First-principles data

At the r²SCAN on HSE06 geometries level, a missing Ga atom (v(Ga)) in monoclinic InGaZnO₄ (space group #10) (Ga and Zn ordered in rows, charge -2, spin 1/2, about Cs symmetry, nucleus: Zn with 4 O at 1.95 to 2.01 Å, 1.97 Å from the atom with the most spin, mean of 2 alike) (remark: this charge is never the stable one; a lower, rearranged state exists; the state is in doubt; the sign means little, as η is near 1) shows a ⁶⁷Zn quadrupolar coupling constant CQ of 10.7 MHz.
According to r²SCAN-D4//rev-vdW-DF2, solid Cu3(C5HF6N2)3 (C5HF6N2 has SMILES FC(F)(F)c1cc(C(F)(F)F)[n-]n1) (molecular solid, P-1, 2 f.u. per primitive cell) (remark: the same calculation in rev-vdW-DF2 missed its lab check on differences between like compounds; melting and decomposition are ignored; this method overstates metal-organics' vapor pressures, on average over tenfold; a very soft mode may overstate the entropy and pressure) has a log₁₀(P_sat/Pa) at 25 °C of -8.3, a log₁₀(P_sat/Pa) at 100 °C of -2.6, a log₁₀(P_sat/Pa) at 150 °C of 0.0, a log₁₀(P_sat/Pa) at 200 °C of 2.1 and a temperature giving 1 Torr saturation vapor pressure over the solid of 474 K.
According to rev-vdW-DF2, the reaction CHC(C)NCHC* → CCHNCC* + CH* on Ni(111) has a r‡(C–C), breaking bond of 1.94 Å, a rigid-slab imaginary frequency at the first-order saddle point, given as a positive number of 437 cm-1, a net Bader charge on the adsorbate in the activated complex of -1.20 e and an E_ZPE(TS) − E_ZPE(IS) of -0.06 eV.
According to r²SCAN+SOC + Boltzmann transport with a constant mean free path, NbRuB (space group Pmma) (r2SCAN structure, axes b < c < a) (remark: the same calculation in r2SCAN missed its lab check; so anisotropic that a polycrystal's value can lie far from the mean) has a Hall carrier concentration nH at 295 K (from the magnitude of the mean RH) of 1.29 ×10²² cm⁻³ and a Hall mobility per nanometre of carrier mean free path (T = 295 K) of 3.16 cm²/Vs.
According to scalar-relativistic LDA, an isolated pair of neutral V and Kr atoms (lowest electronic state found, relative to the separate atoms) (remark: not checked against measurements) has a pair interaction energy at an interatomic distance of 0.25 Å of 8755.5 eV, a pair interaction energy at an interatomic distance of 0.3 Å of 5738.0 eV, a pair interaction energy at an interatomic distance of 0.35 Å of 3977.3 eV, a pair interaction energy at an interatomic distance of 0.4 Å of 2714.5 eV, a pair interaction energy at an interatomic distance of 0.45 Å of 1907.5 eV and a pair interaction energy at an interatomic distance of 0.5 Å of 1386.2 eV.
According to RPBE//rev-vdW-DF2, the conversion of adsorbed CCHO and adsorbed oxygen into adsorbed CCO and adsorbed OH on Ru(10-15) (remark: not checked against measurements) has a ΔEr (each adsorbed species calculated separately) of 0.34 eV.
At the DFT-PBEsol level, a 3-atom Cu cluster on bare hexagonal La2O3(0001) (adsorption only, no surface reaction) (remark: the same calculation in r2SCAN+rVV10 missed its lab check) shows an energy of the heaped or upright form less the flat-lying form of 0.39 eV.
At the PBE0-D3(BJ) level, the gas-phase reaction AlH(CH3)F → Al(CH3) + HF (remark: the same calculation in ωB97M-V missed its lab check on main-group barriers) shows a ΔH‡(298 K), single step of 312.7 kJ/mol and an Eyring activation entropy at 298 K and 1 bar (single step) of 1 J/(mol K).